Calculated properties

According to SevenNet-0 (machine-learned potential), TlHF2 (space group R-3m) has a single-crystal elastic constant C44 of 1.85 GPa, a Poisson's ratio (Hill) of 0.416, a longitudinal sound speed in the polycrystalline material of 2.190 km/s, a polycrystalline transverse sound velocity of 0.830 km/s and a Debye characteristic temperature from elastic data of 103.3 K.
According to PET-OMat-S (machine-learned potential), ZrIrZn5 (space group P4/mmm) has a single-crystal elastic constant C44 of 58.25 GPa, a Poisson's ratio (Hill) of 0.330, a longitudinal sound speed in the polycrystalline material of 4.306 km/s, a polycrystalline transverse sound velocity of 2.170 km/s and a Debye characteristic temperature from elastic data of 280.8 K.